DFT results

RPBE ΔSCF on r2SCAN+rVV10 geometries gives a surface Ta atom (bonded to 5 N, and to N of the adsorbate; 0.4 Å below the adsorbate-free surface's top heavy atom; one of 2 alike) beside intact adsorbed HfCp(NMe2)3 on adsorbate-free cubic-phase TaN(100) with structural distortion (θ = 0.65 nm⁻²) (remark: its lab check passed, but had no case like this; the thin slab distorts; the surface is metastable, as it has a lower form; the slab is probably too thin, so it may be 0.4 eV off; its calibration, in a metal, may not carry over; a bond of the surface opens) a Ta 4f7/2 binding energy (referenced to the Fermi level, calibrated to one measured line) of 23.69 eV.